Simulation summary

Calculations on interstitial H in Mg21Ta10N30 (space group P1) with r²SCAN yield a relaxation volume of one H interstitial of -3.4 Å3 and a change in total magnetic moment of the cell on adding one H atom of 0.00 μ_B.

With r²SCAN, we obtain for the H interstitial (H<sub>i</sub>) in BaAlTaO<sub>5</sub> (space group Cmce) a relaxation volume of one H interstitial of 4.7 Å3 and a change in total magnetic moment of the cell on adding one H atom of 0.00 μ_B.

Calculations on the H interstitial (H<sub>i</sub>) in half-Heusler TaIrGe with r²SCAN yield a relaxation volume of one H interstitial of 2.3 Å3.

With r²SCAN, we obtain for interstitial H in Gd3Be2AlO8 (space group P21/c) a relaxation volume of one H interstitial of 4.9 Å3 and a change in total magnetic moment of the cell on adding one H atom of 0.14 μ_B.

Calculations on interstitial H in InAl3O6 (space group R3) with SCAN (remark: in a cell of 20 atoms) yield a relaxation volume of one H interstitial of 18.4 Å3.